Task: estimate the r2SCAN+U result for LiFeO2 (Pnma).
Answer: calculated energy gap 1.94 eV

Q: What does r2SCAN give for a tetragonal TbBiCu2O2S2(110) slab (#99)?
A: The surface formation energy is 0.97 J m⁻².

Q: What does r2SCAN give for the (100) surface plane of eringaite (Ca3Sc2Si3O12) (remark: may be polar)?
A: The surface formation energy is 1.82 J m⁻².

Task: estimate the r2SCAN+rVV10 result for a tetragonal LiAlS2(001) slab (#115).
Answer: surface formation energy 0.69 J m⁻²

Task: estimate the r2SCAN+U+rVV10 result for triclinic Tl23Cu8MoIBr47 (#1).
Answer: volumetric mass density 6.51 g/cm^3 and decomposition energy ΔE_d (compound minus competing phases) 20 meV atom⁻¹

Q: What does HSE06 give for tetragonal LiCuMg2Te2I2 (#113)?
A: The average volume per atom is 32.5 Å³/atom.

Task: estimate the r2SCAN result for orthorhombic CsRuIrGeAs (#44).
Answer: volumetric mass density 7.66 g/cm^3, decomposition energy ΔE_d (compound minus competing phases) 62 meV atom⁻¹, crystal binding energy relative to isolated atoms 4.56 eV/atom and electronic density of states at the Fermi level N(E_F) 0.58 per eV per atom

Q: What does r2SCAN give for Ba5Ta2O10 (C2)?
A: The net spin moment is 0.00 μB per atom.